transition-state theory on optB88-vdW//r²SCAN+rVV10 (no better than guessing on published processes) gives the initial uptake of tetrakis(dimethylamido)hafnium after the inhibitor aniline (100 Pa; a full layer wherever it stays) on adsorbate-free W(110) against model SiOCH (methylated a-SiO2, 2.8 Si-bound CH3 and 1.4 OH per square nanometre) (precursor gas at 10 Pa) (remark: r2SCAN+rVV10 missed its lab check on sticking probabilities; first steps on ideal surfaces, not a film's selectivity; one patch of a glass that a learned potential made; the slab may have a lower form; this approach missed its lab check on selectivity; uptake on SiOCH is rough; uptake on W(110) is rough) a log10 of the uptake rate ratio of W(110) to SiOCH at 150 °C of -4.1, a log10 of the uptake rate ratio of W(110) to SiOCH at 250 °C of -5.4 and a log10 of the uptake rate ratio of W(110) to SiOCH at 350 °C of -6.2.